Computed values

Crystal  Space group  Case  Functional  Remark  Result
Na3GaNp3S8  R-3m, rhombohedral  -  hybrid DFT (HSE06)  -  computed band gap 0.15 eV
P63/mmc Ti2AlN(0001) on Fd-3m MgSc2S4(100)  -  -  r2SCAN+rVV10 with HSE06 band edges  this method failed a lab check: a barrier's change between two metals on one substrate  electron barrier 0.13 eV
SrEuGe2N4  I-4, tetragonal  -  r2SCAN with spin–orbit coupling  -  magnetic anisotropy constant -0.23 MJ/m³; magnetic anisotropy energy -0.16 meV per magnetic atom
YAu2Zn2Ga  P-3m1, trigonal  -  DFT (r2SCAN)  -  field gradient Vzz (Au) 18.7 ×10²¹ V/m²; field gradient's asymmetry (Au) 0.00; quadrupole coupling size (Au) 248 MHz; highest NQR line (Au) 124 MHz
Gd2Ag  I4/mmm  -  DFT (r2SCAN)  -  electrons outside the atoms per formula unit 0.04
CaZrGeO5  P-1  Sb on Ge's site, in the growth that favours it most  r2SCAN with HSE06 band edges  -  formation energy with Fermi level in mid gap 1.28 eV
ZnAuO2  R-3m, rhombohedral  -  DFT (r2SCAN)  -  field gradient Vzz (Au) -33.0 ×10²¹ V/m²; field gradient's asymmetry (Au) 0.00
Rb4SnO4  P-1, triclinic  holes  r2SCAN with spin–orbit coupling  The holes are so heavy that they may hop rather than move in bands, which the calculation assumes  highest power factor over relaxation time (900 K) 5.1 ×10¹⁰ W/(m K² s)
PbSn3Te4  Pm-3m, cubic  -  GW (G0W0@HSE06)  -  computed band gap 0.29 eV
P63/mmc LiO(10-12) on P4/nmm BaHCl(001)  -  -  r2SCAN+rVV10  -  work of separation 0.54 J/m²; shortest distance across 2.45 Å; interface dipole -0.12 eV
Cd2AuPuO6  C2/m, monoclinic  -  r2SCAN+U  -  field gradient Vzz (Au) 13.5 ×10²¹ V/m²; field gradient's asymmetry (Au) 0.33; quadrupole coupling size (Au) 178 MHz; highest NQR line (Au) 90.6 MHz
Y3IrSn2  Pnma, orthorhombic  193Ir Mössbauer spectrum  DFT (r2SCAN)  -  quadrupole splitting (Ir) 6.30 mm/s; field gradient Vzz (Ir) 40.8 ×10²¹ V/m²; field gradient's asymmetry (Ir) 0.06